formula & theory & remark & result \\
\hline
Fm-3m TiN(100) on P42/mnm FeGa3(001) & r2SCAN+rVV10 with HSE06 band edges & this method failed a lab check: a barrier's change between two metals on one substrate & Schottky barrier Φ$_n$ 0.302 eV; Schottky barrier Φ$_p$ 0.619 eV \\
tetragonal TiAl(101)/trigonal SrMg$_2$As$_2$(0001), lattice match 3 & r2SCAN+rVV10 with HSE06 band edges & this method failed a lab check: a barrier's change between two metals on one substrate & Schottky barrier Φ$_n$ 0.504 eV; Schottky barrier Φ$_p$ 1.35 eV \\
As(0001)/WSi$_2$N$_4$ monolayer & r2SCAN+rVV10 with HSE06 band edges & this method failed a lab check: a barrier's change between two contacts, against spectra & Schottky barrier Φ$_n$ 1.51 eV; Schottky barrier Φ$_p$ 1.18 eV \\
tetragonal CuMnAs(100)/trigonal SrZn$_2$As$_2$(0001) & r2SCAN+rVV10 with HSE06 band edges & this method failed a lab check: a barrier's change between two metals on one substrate & Schottky barrier Φ$_n$ 0.603 eV; Schottky barrier Φ$_p$ 0.484 eV \\
CrB-type NiB(010)/hexagonal perovskite Ba$_5$Ta$_4$O$_{15}$(0001) & r2SCAN+rVV10 with HSE06 band edges & this method failed a lab check: a barrier's change between two metals on one substrate & Schottky barrier Φ$_n$ 2.58 eV; Schottky barrier Φ$_p$ 1.77 eV \\
L12 NbIr$_3$(111)/trigonal HfS$_2$(0001) & r2SCAN+rVV10 with HSE06 band edges & this method failed a lab check: a barrier's change between two metals on one substrate & Schottky barrier Φ$_n$ 0.241 eV; Schottky barrier Φ$_p$ 1.61 eV \\
C49-TiSi2 on AlGaAs2(110) & r2SCAN with HSE06 band edges & this method failed a lab check: a barrier's change between two contacts on one III–V crystal; this method failed a lab check: a barrier's change between two nitrides or other such compounds on Si or Ge & Schottky barrier Φ$_n$ 0.641 eV; Schottky barrier Φ$_p$ 1.10 eV \\
rhombohedral perovskite-type LaAlO$_3$(10$\bar{1}$4)–CoAl(110) interface & r2SCAN+rVV10 with HSE06 band edges & - & Schottky barrier Φ$_n$ 1.55 eV \\
fcc Ag(100)/spinel MgIn$_2$S$_4$(100) & r2SCAN+rVV10 with HSE06 band edges & this method failed a lab check: a barrier's change between two metals on one substrate & Schottky barrier Φ$_n$ 0.317 eV; Schottky barrier Φ$_p$ 2.41 eV \\
hexagonal CrSb(0001)/trigonal Se(10$\bar{1}$0), lattice match 2 & r2SCAN+rVV10 with HSE06 band edges & this method failed a lab check: a barrier's change between two metals on one substrate & Schottky barrier Φ$_n$ 1.34 eV; Schottky barrier Φ$_p$ 0.237 eV \\
Al$_{0.8}$Mg$_{0.2}$O$_{0.85}$N$_{0.37}$ on a 4H-SiC substrate & r2SCAN with hybrid band edges & a learned potential made the glass; this method failed a lab check: barrier for electrons & electron injection barrier 0.547 eV \\
Er$_3$Si$_5$/Si(111) Schottky contact & r2SCAN with HSE06 band edges & this method failed a lab check: a barrier's change on adding atoms; 4f levels left out & Schottky barrier Φ$_n$ 0.164 eV; Schottky barrier Φ$_p$ 0.955 eV \\